DFT results

r2SCAN run on hexagonal La₂O₃ (P-3m1), substitutional zinc impurity at the lanthanum site, spin state with total moment 2 μB for defect charge +1 and 1 μB for defect charge 0 (remark: the same atoms are lower as another defect; one vibration describes it poorly; from an extrapolated curve; such values missed their lab check) finished: Huang–Rhys factor S for relaxation in charge state +1 from the geometry of charge state 0 = 35